First-principles data

DFT-r2SCAN predicts that triclinic Ti$_{8}$Fe$_{3}$CoIn$_{4}$ (P1) has a cell volume per atom of 16.6 Å^3/atom.
SevenNet-0 (machine-learned potential) predicts that rhombohedral Cs$_{2}$Rb$_{2}$HgBi$_{2}$ (R$\bar{3}$m) has a cell volume per atom of 59.4 Å^3/atom.